Task: estimate the r2SCAN result for the carbon-oxygen pair (C_Si–O_i) in diamond cubic elemental silicon (charge 0, Cs symmetry, local vibrational mode: the 5th highest of 5).
Answer: harmonic vibrational frequency shift on substituting ¹³C for the defect's ¹²C -16.8 cm⁻¹

Task: estimate the HSE06 result for Cl on O's site in amorphous In-Ga oxide (In:Ga = 1:1) (at an O site originally bonded to Ga at 1.83 Å, In at 2.09 Å, In at 2.10 Å) (remark: a learned potential made the glass; not checked against measurements; one site in one model).
Answer: ΔE for filling V_O with ½Cl2 (q = 0 → +1, EF = E_CBM, negative if favorable) -1.73 eV and ΔE for filling V_O with ½Cl2 (q = +2 → +1, EF = E_CBM, negative if favorable) -1.11 eV

Q: What does r²SCAN+rVV10 give for wurtzite-structure GaN with 8.33% of its cation sites occupied by Fe (no applied stress, one SQS realization with cell contents Ga44Fe4N48) (remark: not checked against measurements)?
A: The clamped static relative permittivity perpendicular to the c axis is 10.03 and the ε∥(0) for E ∥ c at fixed strain is 11.11.

Task: estimate the r²SCAN ΔSCF on r²SCAN+rVV10 geometries result for a surface O atom (bonded to H, Ga and Zn, and to Mo of the adsorbate; 0.3 Å below the adsorbate-free surface's top heavy atom) beside intact adsorbed MoO2Cl2 on amorphous InGaZnO4 with 6.9 OH per nm² (coverage 0.86 per nm²) (remark: its lab check passed, but had no case like this; one small patch, and a learned potential made the glass; the surface is metastable, as it has a lower form; partly dissociated, with a bond stretched by over 18%; at best metastable, as a reacted form is lower; a bond of the surface opens).
Answer: O 1s XPS peak position on a binding-energy scale zeroed at the adsorbate-free surface's vacuum level and calibrated with one measured line 536.86 eV, ΔEB(O 1s) relative to the substrate line 2.31 eV, O 1s CLS in the initial-state approximation, relative to the substrate peak 1.30 eV and relaxation contribution to the O 1s chemical shift with respect to the substrate peak 1.01 eV

Q: What does r²SCAN on r²SCAN+rVV10 geometries give for a surface Cu atom (bonded to 9 Cu, and to Mo of the adsorbate; 0.2 Å below the adsorbate-free surface's top heavy atom) beside intact adsorbed MoCl5 on clean Cu(111) (areal coverage of 1.14 per square nanometer)?
A: The atoms-in-molecules (AIM) charge on Cu in the ground state is -0.10 e.

Task: estimate the CCSD(T)//ωB97X-D3(BJ) result for the gas-phase ion-pair formation e⁻ + RuCpCl → RuCp⁺ + Cl⁻ + e⁻ (remark: not checked against measurements; some of this molecule's thresholds have a large triples correction).
Answer: thermodynamic threshold (T = 0 K) 7.20 eV

Task: estimate the r²SCAN+rVV10 result for near-interface O vacancy in Si4O5N2/Si(001) (0.3 Å into the amorphous Si4O5N2 from interface 1, total charge 0, reaction: Si-Si + H2O → Si-OH + H-Si) (remark: one path at one site in one model; an end point may not be fully relaxed; more than one step, with one saddle converged; not checked against measurements).
Answer: saddle-point energy relative to the neutral site and H2O at infinite separation 1.29 eV

Task: estimate the optB86b-vdW on r²SCAN geometries result for La on Ti's site in TiSi2 (Fddd) (rich limits set by the pure elements or spontaneous vacancies, ignoring other compounds) (remark: not checked against measurements).
Answer: heat of solution of bulk lanthanum at the Ti-rich limit 4.26 eV and heat of solution of bulk lanthanum at the Si-rich limit 2.61 eV

Q: What does ωB97M-V without VV10//ωB97X-D3(BJ) give for gaseous GeF2(NH2) (name: amidodifluorogermanium)?
A: The molecular dipole moment is 3.87 D.

Q: What does ωB97M-V/SMD//B3LYP-D4 give for the first transition state in the aqueous cleavage of the Si-N bond of Si(NH2)2-NH in the ring Si(NH2)2NH(SiH2NH)2 (a cluster model of silicon nitride) by acid hydrolysis with H3O⁺ (3 further explicit waters, etchant at 1 mol/L, associative path; at this point: Si-O forms)?
A: The WBI of the Si–N bond to the leaving group is 0.79, the IAO-derived charge of the silicon center is 1.74 e, the q_IAO(leaving N) is -1.19 e and the WBI(Si–O, forming) is 0.20.

Q: What does PBEsol give for amorphous solid Ru80N20 (melt-quench model) (remark: a learned potential made the glass)?
A: The density of states at the Fermi energy N(EF) is 0.87 states/(eV atom).

Q: What does PBE0-D3(BJ)//ωB97X-D3(BJ) give for gaseous SrBr2 (name: strontium dibromide) (remark: not checked against measurements)?
A: The vertical ionization potential is 9.33 eV, the first adiabatic ionization energy is 8.59 eV, the vertical electron affinity is 1.05 eV, the AEA is 1.23 eV and the VDE (anion) is 1.35 eV.

Task: estimate the transition-state theory on r²SCAN+rVV10 result for the reaction Mo(NtBu)2(NMe2)2 → Mo(NtBu)2(NMe2)* + NMe2* (Mo(NtBu)2(NMe2)2 = bis(tert-butylimido)bis(dimethylamido)molybdenum) at a full inhibitor layer of acetic acid (bound by AcOH → C2H3O* + O* + ½ H2; 3.9 per nm²) on clean Mo(110) (1.54 nm² slab cell, gas phase at 10 Pa) (remark: not checked against measurements; from a constrained structure, not a true saddle; the product can fall back, so it assumes a further step that takes 1 s; with estimated vibrations).
Answer: log₁₀ of the net reaction rate per surface site (s⁻¹) at 150 °C, side reactions ignored -26.6, log₁₀ of the net reaction rate per surface site (s⁻¹) at 250 °C, side reactions ignored -25.2 and log₁₀ of the net reaction rate per surface site (s⁻¹) at 350 °C, side reactions ignored -24.3

Task: estimate the transition-state theory on r²SCAN+rVV10 result for the reaction O-H* + MoCl5 → O-MoCl4* + HCl at a full inhibitor layer of 3-hexyne (bound by hexyne + H* → C6H11*; 2.7 per nm²), less one molecule per cell, on non-crystalline TiO2 with 4.1 surface OH groups per square nanometer (1.46 nm² slab cell, gas phase at 10 Pa) (remark: not checked against measurements; an unconfirmed saddle; its electronic state is in doubt; one patch of a glass that a learned potential made; with estimated vibrations).
Answer: Arrhenius activation energy of the reaction from the adsorbed state at 400 °C 1.12 eV, log10 of the first-order pre-exponential factor for reaction of the adsorbed species in s⁻¹ at 400 °C 13.2, base-10 logarithm of the unimolecular rate constant from the adsorbed state in s⁻¹ at 400 °C 4.8, base-10 logarithm of the reverse rate coefficient in s⁻¹ at 400 °C 11.0 and log10 of the reaction probability at 400 °C -1.4

Q: What does r²SCAN with semicore states give for a Zn atom (bonded to 4 O at 1.89 to 2.07 Å) in amorphous In-Ga-Zn-O (In:Ga:Zn = 1:3:2) (pristine structure from quench run 1) (remark: such values missed their lab check; a learned potential made the glass)?
A: The C_Q(⁶⁷Zn) is 22.3 MHz.

Task: estimate the LDA result for wurtzite AlN with Mg on 8.33% of the cation sites and Si on 8.33% of the cation sites ((0001) film at 0% biaxial strain, one quasi-random Al40Mg4Si4N48 cell) (remark: the same calculation in r2SCAN+rVV10 missed its lab check).
Answer: thickness coupling coefficient kt² 8.2 %